First-principles data

* CaMg5Sn6, (010) film, about 14 Å thick ({110} on the underlying tetragonal axes): WC WF 3.84 eV
* Au4Zn(0001) slab (R-3m), 11.4 Å thick film: DFT (r2SCAN) calculated electronic band gap 0.00 eV
* ordered AlSb0.375P0.625 (C2): DFT (PBEsol) hole effective mass (harmonic mean over directions) 0.332 m_0, mixing enthalpy with respect to P42/mnm AlP and P42/mnm AlSb 65.34 meV per atom
* RhPt (I41/amd), (110) surface, 5.4 Å film: hybrid DFT (HSE06) density of electronic states g(E) within roughly 0.2 eV on either side of the Fermi level 1.109 states/eV per atom
* Ba2Rh (P-3m1), neutral H interstitial (H_i), supercell size: 27 atoms, chemical potential limit: Ba-rich: SCAN+rVV10 (remark: doubtful: it includes the strain energy of another functional's geometry) formation enthalpy -0.91 eV
* Sc2SSe2 (Immm), substitutional As impurity at the Se site (AsSe), 10% As doping: HSE12s (remark: doubtful: the cell isn't fully relaxed) calculated widest band gap in the vicinity of the Fermi level 0.509 eV, calculated highest occupied to lowest unoccupied eigenvalue gap 0.509 eV, cell spin magnetic moment 1 Bohr magnetons, largest local spin magnetic moment μ_spin 0.442 Bohr magnetons
* HfNbTe4 (P-3m1), substitutional Bi impurity at the Nb site (BiNb), substitution level 1/4: rVV10 energy of substitution 1.33 eV
* PdPb2 (I4/mcm): HISS density of electronic states g(E) within roughly 0.2 eV on either side of the Fermi level 0.416 states/eV per atom
* AuSbTe (C2/c), (110) surface, 4.2 Å film: hybrid DFT (HSE06) ionisation energy 4.86 eV
* TiTa2 (I4/mmm), substitutional Sn impurity at the Ta site (SnTa), substitution level 1/18: DFT-LDA density of electronic states g(E) within roughly 0.4 eV on either side of the Fermi level 1.449 states/eV per atom
* MgZrPdZn(110) slab (F-43m), 18.3 Å thick film: vdW-DF-cx WF 3.98 eV
* Co2Ir3Al5 (C2/m): MACE-MPA-0 (machine-learned potential) bulk elastic modulus 223 GPa
* TlHgInCl6 (P312), neutral Li interstitial (Li_i), vs. pure elements, 27 atoms/cell: hybrid DFT (HSE06) (remark: doubtful: it includes the strain energy of another functional's geometry) formation enthalpy -0.99 eV
* ordered Ba2AsCl0.5I0.5 (P2/m), neutral Cl on the As site (ClAs) (site 1 of 2), 32-site supercell: DFT (r2SCAN) calculated widest band gap in the vicinity of the Fermi level 1.353 eV, calculated highest occupied to lowest unoccupied eigenvalue gap 0.000 eV
* Zr2AlSi2 (P-1), substitutional Zn impurity at the Al site (ZnAl), substitution level 1/6: DFT (r2SCAN) lattice parameter a 5.235 Å, lattice parameter b 5.324 Å, unit-cell parameter c 7.236 Å, ⟨dNN⟩ (dopant site, 4-fold coordination) 2.511 Å, lattice volume change on a per-atom basis -0.226 %
* ordered Mg0.2Zn0.8Se0.8Te0.2(010) slab (Imm2), 6.1 Å thick film: HSE12 calculated electronic band gap 2.74 eV
* pyrite-type PdN2, substitutional Ag impurity at the Pd site (AgPd), substitution level 1/8: hybrid DFT (HSE06) calculated highest occupied to lowest unoccupied eigenvalue gap 0.000 eV
* Sc3RhAu2 (P4/mmm), neutral Rh vacancy (VRh), 24-site supercell: HISS density of electronic states g(E) within roughly 0.4 eV on either side of the Fermi level 0.494 states/eV per atom
* AlB2(10-11) slab (P6/mmm), 14.2 Å thick film: DFT (PBEsol) WF 4.45 eV
* URuB4(010) slab (Cmmm), 9.3 Å thick film: DFT (PBEsol) WF 3.21 eV
* Ti6ZnBi (Pm-3), substitutional Ge impurity at the Bi site (GeBi), substitution level 1/4: rev-vdW-DF2 density of electronic states g(E) within roughly 0.4 eV on either side of the Fermi level 1.370 states/eV per atom
* NaYCoWO6 (P21), neutral Y on the Na site (YNa), 40-site supercell: hybrid DFT (HSE06) (remark: doubtful) calculated widest band gap in the vicinity of the Fermi level 2.293 eV, calculated highest occupied to lowest unoccupied eigenvalue gap 0.283 eV
* Na4SnSe4 (P-421c), (001) surface, 10.9 Å film: PBEsol+D3(BJ) ionisation energy 5.64 eV
* LuIn8As9 (Cm), middle dopant pair: PET-MAD-S 1.6 (machine-learned potential) pair binding energy (negative = bound) 0.005 eV